Calculated properties

Ta2W2S7Te (space group P3m1), neutral Te-on-S antisite (site 3 of 7), 36-atom cell, from the pure elements / optB88-vdW (remark: doubtful: it includes the strain energy of another functional's geometry) / formation energy 1.7 eV